DFT results

- bare TiN(100), C atom (bonded to 3 H and S) of intact adsorbed MeSO3H, coverage 0.86 per nm²: r2SCAN+rVV10 (remark: at best metastable, as a reacted form is lower) bond length d(C-H) 1.09 angstrom, bond length d(C-S) 1.75 angstrom, height above the topmost non-hydrogen atom of the adsorbate-free surface 3.4 angstrom
- α-cristobalite SiO2(101) with 4.9 single Si-OH groups per nm², reaction O-H* + SiMe3Cl + NMe3 → O-SiMe3* + NMe3·HCl (first ligand exchange), periodic surface cell, 1.63 nm²: ωB97M-V//r2SCAN+rVV10 (remark: r2SCAN+rVV10 missed its lab check on barriers; a lower path may exist; the relay never takes the proton) barrier height referenced to the adsorbed state 1.22 eV, energy of the transition state above the separated reactants -0.22 eV, reverse barrier from the adsorbed products 1.19 eV
- lone tin atom on a free-standing one-layer 1T-HfS2 membrane with one missing S atom in the top face, adatom binding site reached from the lower side: r2SCAN+rVV10 (remark: the spin state depends on the k-mesh) Hirshfeld magnetic moment of Sn 0.00 Bohr magnetons, total magnetic moment 0 Bohr magnetons
- bixbyite In2O3 in Ia-3, #206, V_In-mediated Ga_In diffusion, path: the lowest for long-range travel, charge -3: HSE06 hybrid DFT (remark: not checked against measurements) migration energy 1.93 eV
- AlN, lead replacing aluminum, q = -1: HSE06 hybrid DFT Pb self-force constant along the softest principal axis 15.9 eV/Å², on-site force constant of Pb along the intermediate principal axis 15.9 eV/Å², largest eigenvalue of the on-site force-constant matrix of Pb 16.0 eV/Å²
- glassy Ga2O3, Ga atom (neighbours O at 1.88, 1.91, 1.95, 1.95 and 2.06 Å; nearest metal Ga at 2.87 Å; 3.17 Å from the defect) at interstitial H (charge 0; as unbonded H; nearest metals Ga at 2.6 Å, Ga at 2.9 Å, Ga at 2.9 Å, Ga at 2.9 Å and Ga at 3.0 Å): r2SCAN meta-GGA (remark: a learned potential made the glass; the structure isn't a minimum in HSE06; this method's Ga and In couplings were 30 to 70% too small in two measured radicals; the isotropic part lacks core polarization; this form is never the stable one in HSE06) isotropic hyperfine coupling a_iso of gallium-69 -10.1 MHz, principal value of A(⁶⁹Ga) with the smallest magnitude -9.5 MHz, intermediate-magnitude ⁶⁹Ga A-tensor principal component -10.4 MHz, largest-magnitude principal value of the ⁶⁹Ga hyperfine tensor -10.5 MHz
- dissociative electron ionisation of an isolated AsCl3 molecule giving neutral AsCl2, Cl⁺ and 2 outgoing electrons: CCSD(T)//ωB97X-D3(BJ) (remark: not checked against measurements) E_th (thermochemical, 0 K) 16.02 eV
- loss of one H atom from adsorbed CH3CH2CH2 to the Co(0001) surface, leaving CH3CHCH2* and H*: optB88-vdW//rev-vdW-DF2 (remark: the same calculation in rev-vdW-DF2 missed its lab check) transition-state energy relative to the adsorbed reactant 0.20 eV